First-principles data

Calculations on a top Ga atom (originally bonded to 3 N and 3 F) carrying 2 CH3 (the surface has 2 F fewer) on GaN(0001), with three F for every four top Ga atoms (1.40 nm² cell) with r²SCAN+rVV10 (remark: a state may be metastable; the polar slab has an unscreened field) yield a Bader charge of the Ga atom of 1.55 e, a total Bader charge of the ligands of -0.63 e, an outward displacement of the Ga atom of 2.85 Å, a length of the Ga atom's shortest bond to the surface of 1.97 Å and a number of the Ga atom's remaining bonds to the surface of 2. Calculations on Ga on Mg's site in rutile MgF2 (P42/mnm) with DFT (r2SCAN) yield a Bader charge of the Ga atom (defect charge +1) of 2.22 e and a Bader charge of the Ga atom (defect charge -1) of 0.94 e. With r²SCAN+rVV10, we obtain for a top Ga atom (originally bonded to 3 O) carrying 2 hfac (the surface has 2 H on its O atoms) on bare beta-Ga2O3(010) (1.37 nm² cell) (remark: a state may be metastable; crowded by its periodic images; the surface is metastable, as it has a lower form) a Bader charge of the Ga atom of 2.05 e, a total Bader charge of the ligands of -1.45 e, an outward displacement of the Ga atom of 1.79 Å, a length of the Ga atom's shortest bond to the surface of 1.87 Å and a number of the Ga atom's remaining bonds to the surface of 2. Calculations on gallium substituting for aluminum (GaAl) in cubic aluminium phosphide with DFT (r2SCAN) yield a Bader charge of the Ga atom (defect charge 0) of 0.93 e. Calculations on a top Ga atom (originally bonded to 5 F) carrying 3 acac (the surface has 3 F fewer) on fivefold site on the (01-12) surface of GaF3 (2.01 nm² cell) with r²SCAN+rVV10 (remark: a state may be metastable) yield a Bader charge of the Ga atom of 2.19 e, a total Bader charge of the ligands of -1.82 e, an outward displacement of the Ga atom of 1.31 Å, a length of the Ga atom's shortest bond to the surface of 1.88 Å and a number of the Ga atom's remaining bonds to the surface of 3. With DFT (r2SCAN), we obtain for gallium substituting for aluminum (GaAl) in ordered In0.125Al0.875N (Cm) (an ordered alloy, on the 2a site with 4 N neighbours at a mean 1.91 Å) a Bader charge of the Ga atom (defect charge 0) of 1.63 e. Calculations on the reaction Ga (adatom) + In (top layer) → Ga (top layer) + In (adatom) (incorporation of an adatom) on clean InN(11-20) (1.40 nm² cell) with r²SCAN+rVV10 (remark: includes a rearrangement of the surface) yield a Bader charge of the Ga atom (in the top layer) of 1.51 e. With DFT (r2SCAN), we obtain for gallium substituting for zinc (GaZn) in ordered inverse spinel zinc orthostannate (P4122) (on the 4a site with 6 O neighbours at a mean 2.13 Å) a Bader charge of the Ga atom (defect charge +1) of 1.98 e.